Simulation summary

| formula | space group | system | method | result |
|---|---|---|---|---|
| Mg$_8$Si$_3$GeO$_{16}$ | Pm, no. 6 | - | DFT (PBEsol) | energy at which optical absorption first reaches 10 per micrometre 5.246 eV; reflectance at 589 nm 7.717 %; refractive index at 589 nm 1.769; absorption index k at 589 nm 0.000; refractive index at 193 nm 1.982; absorption index k at 193 nm 0.255 |
| NiPtBi3 | P21/m | +1.5% uniaxial strain along [001] | SG4 | electronic density of states near the Fermi level (within about 0.2 eV) 0.496 states/eV per atom |
| CaSiOSe$_2$ | P2$_1$2$_1$2$_1$, no. 19 | - | DFT (PBEsol) | formation enthalpy -1.77 eV per atom |
| In$_4$AlAsSb$_4$ | R3m, no. 160 | - | PET-OMat-S (machine-learned potential) | Voigt–Reuss–Hill shear modulus 19.34 GPa; E$_{VRH}$ 49.95 GPa; elastic constant C$_{11}$ 68.35 GPa; elastic constant C$_{12}$ 29.01 GPa; elastic constant C$_{13}$ 20.52 GPa; elastic constant C$_{33}$ 82.12 GPa |